DFT results

* Cs2LiRhCl6 [P-3m1]: HSE06 computed band gap 3.5 eV
* Y2Ag2Ga [Cmmm], on the lattice of Y2Cu2Ga: PBEsol density of states within about 0.2 eV of the Fermi level 0.636 states/eV per atom
* Pb2SiGe5 [Cm]: r2SCAN formation energy 0.2 eV per atom
* 2H-ScCuO2, applied [0001]–[11-20] shear of +1.12%: rigid-ion Morse (force field) energy relative to the unstrained cell -0.046 meV/atom, shear stress -0.103 GPa
* Hf4NiGe [I422]: N12-SX (remark: doubtful: the average over energy may be far from the value at the Fermi level itself, and can even change the other way) density of states within about 0.2 eV of the Fermi level 0.757 states/eV per atom
* NbVAu8 [Cmmm]: r2SCAN lattice constant a 4.109 Å, lattice constant b 20.43 Å, lattice constant c 4.110 Å, density 16.55 g/cm³, mean distance to the nearest neighbour 2.855 Å
* WVS3Se [P3m1], (0001) plane strained biaxially by +1.5%: r2SCAN+D3(BJ) (remark: without LO-TO splitting) highest zone-center phonon frequency 428 cm⁻¹
* InGa3P4 [P-43m], in the unit cell of InGa3As4: PBEsol lowest optical phonon at the zone centre (negative if imaginary) 85.89 cm⁻¹
* LaAu2Cd [Fm-3m]: r2SCAN+SOC density of states within about 0.2 eV of the Fermi level 0.653 states/eV per atom
* Hf2InN [P63/mmc], +1% biaxial strain in the (11-20) plane: r2SCAN (remark: without LO-TO splitting) highest zone-center phonon frequency 526 cm⁻¹
* CsRb3K2As2 [P3m1], at 2 GPa: r2SCAN (remark: without LO-TO splitting) highest zone-center phonon frequency 154 cm⁻¹
* Na2SeS [P6_3mc]: HSE06 volume 24 Å³ per atom
* Cu2GeTe3 [Imm2]: PET-OMat-S (machine-learned potential) lowest optical phonon at the zone centre (negative if imaginary) 44.69 cm⁻¹
* MoAl2 [Cmcm]: HSE06 density of states within about 0.2 eV of the Fermi level 0.179 states/eV per atom
* WMo3 [Immm]: r2SCAN density of states within about 0.4 eV of the Fermi level 0.553 states/eV per atom, highest zone-centre vibration of the computed cell 271.0 cm⁻¹
* KF2 [R-3m]: PBEsol lowest optical phonon at the zone centre (negative if imaginary) 57.70 cm⁻¹, mean electronic relative permittivity 2.560, long-wavelength refractive index (mean over directions) 1.600